DFT-LDA predicts that SnIn₂I₄ (C2/m, No. 12) (at a pressure of 0.5 GPa) has a cell volume per atom of 35 A^3/atom.
HSE06 hybrid DFT gives Al₃NiTa₂ (R3̄m, No. 166) a lowest q = 0 optical phonon frequency ν_opt (minus sign if imaginary) of 122.2 cm⁻¹.
DFT (PBEsol) gives Heusler MnCo2Ti (Fm-3m) a magnetization M of 1.2 Bohr magnetons per atom.
rVV10 predicts that Pt₄S₂Se₅Te (P3m1, No. 156) (remark: without LO-TO splitting) has an ω_max(Γ) of 283 cm⁻¹.
vdW-DF-cx gives AlB₂N₃ (Cm, No. 8) (ε_[100] = -3%, uniaxial) a cell volume per atom of 8 A^3/atom.
r2SCAN meta-GGA predicts that Au2AgPd3In2 (C222) has a Debye characteristic temperature from elastic data of 199.7 K.
r2SCAN meta-GGA predicts that Sn₂CaSb (P4/mmm, No. 123) ((001) plane strained biaxially by -4.5%) has a lowest q = 0 optical phonon frequency ν_opt (minus sign if imaginary) of 40.82 cm⁻¹.
GW (G0W0@HSE06) predicts that thallium(I) orthovanadate (Tl₃VO₄) (Imm2, No. 44) (ε_[100] = +0.75%, uniaxial) (remark: doubtful: the step to a band edge, which was taken from another method's bands, may not hold here) has a computed band gap E_g of 3.8 eV.
r2SCAN meta-GGA predicts that wolframite-type scandium niobate (P2/c, No. 13) (ε_[001] = -1%, uniaxial) has a cell parameter a of 4.844 Å, a b of 5.696 Å, a cell length c of 5.042 Å, a ρ_calc of 4.820 g/cm³, a mean nearest-neighbour distance of 1.940 Å and a min. O–1NN distance of 1.881 Å.
PET-OMat-S (machine-learned potential) gives Zn5SSe4 (R3m) an enthalpy of formation of -0.7 eV per atom.
DFT-LDA gives Sn₂Ca₂SbP (P4mm, No. 99) (remark: doubtful: it includes the strain energy of another functional's geometry) an enthalpy of formation of -0.7 eV per atom.
MVS gives SrAl2S2Se2 (Cccm) a conduction-band effective mass of 0.74 m₀.